MACE-MPA-0 (machine-learned potential) predicts that V3PdZn8 (P4/mmm) (remark: not the ground state) has a cell volume per atom of 14.3 Å³/atom. SevenNet-l3i5 (machine-learned potential) predicts that Ce2YLuO6 (P3m1) has a lowest zone-centre optic mode frequency (negative when imaginary) of 58.37 cm^-1. DFT-PBE predicts that a sheet of As2SeS2 (+2% in-plane biaxial strain) has a directional harmonic mean hole mass ⟨1/mh*⟩⁻¹ of 1.023 m_0, an E_strain of 2.771 meV atom⁻¹ and an average in-plane stress (tensile positive) of 0.423 N/m. DFT (r2SCAN) gives NbPt3 (Pm-3m) a heat of formation of -0.56 eV atom⁻¹. SevenNet-0 (machine-learned potential) predicts that Ba3Zr2O7 (I4/mmm) has a C44 of 52.63 GPa, a VRH Poisson's ratio of 0.270, a vL (polycrystal) of 5.835 km/s, an isotropic aggregate VS of 3.277 km/s and a θD^el of 425.1 K. SevenNet-l3i5 (machine-learned potential) predicts that NaYPb2O6 (P4/mmm) has a lowest zone-centre optic mode frequency (negative when imaginary) of -145.9 cm^-1. DFT (LDA) gives CdGaS2Cl (P2/m) a heat of formation of -0.63 eV atom⁻¹. DFT (r2SCAN) predicts that Na2AgSbBr6 (Fm-3m) has an electron effective mass of 0.28 m_0. PBE+U gives EuPt2B (P6222) a maximum site-projected spin moment of 6.680 μB. DFT-PBEsol gives Al3TaO7 (C2221) (remark: without LO-TO splitting) a highest-frequency Γ mode without LO–TO splitting of 978 cm^-1. DFT (r2SCAN) predicts that PbMoO3 (Pm-3m) (P = 20 GPa) has a calculated VBM–CBM gap of 0.00 eV. HSE03 gives a sheet of ZrPtSe4 a calculated lowest direct bandgap of 1.139 eV. SevenNet-0 (machine-learned potential) predicts that CdSnPSb (R3m) has a cell volume per atom of 30.9 Å³/atom. DFT-PBEsol predicts that MgCdZn2S4 (P3m1) (under uniaxial strain of -1.5% in the [0001] direction) has a length of lattice vector a of 3.930 Å, a cell length c of 12.69 Å, a density of 3.869 g cm⁻³, an average nearest-neighbor distance ⟨dNN⟩ of 2.356 Å, a shortest center-to-vertex distance in the S coordination polyhedron of 2.306 Å and a maximum distance from S to its first-shell neighbors of 2.501 Å. DFT-PBEsol predicts that HfIn3N4 (Pm-3m) (remark: doubtful) has a heat of formation of -0.19 eV atom⁻¹. PBE+U predicts that Ba3IrMn2O9 (R-3m) has a length of lattice vector a of 5.791 Å and a cell length c of 21.94 Å.